ordered Mg<sub>0.5</sub>Zn<sub>0.5</sub>SnAs<sub>2</sub> (I-4, #82) | HISS | average volume per atom 26.1 Å^3/atom
ordered In<sub>0.2</sub>Ga<sub>0.8</sub>Sb (I-4m2, #119) | PET-OMat-S+D3(BJ) (machine-learned potential) | average volume per atom 30.0 Å^3/atom
IrB (Immm) | DFT (PBEsol) | average volume per atom 10.9 Å^3/atom
W<sub>2</sub>VCN<sub>2</sub> (C2, #5), at 15 gigapascals | HSE06 hybrid DFT | average volume per atom 9.2 Å^3/atom